First-principles data

Ca4Ru6O19 (I23) / DFT-r2SCAN / shear modulus of elasticity: 37 GPa / E: 100 GPa
Th2Al2C3 (Pnnm) / DFT-PBEsol / shear modulus of elasticity: 109 GPa / E: 263 GPa
BaNi2P3 (Cmcm) / DFT-r2SCAN / shear modulus of elasticity: 33 GPa / E: 84 GPa
Ca2TiWO6 (P21/c) / r²SCAN+U+rVV10 / shear modulus of elasticity: 87 GPa / E: 228 GPa